Simulation summary

| crystal | system | method | largest Br-Nb-N angle [degrees] |
|---|---|---|---|
| gaseous Nb(NtBu)Br3⁺ | doublet, cation of: tribromo(tert-butylimido)niobium | ωB97X-D3(BJ) | 107 |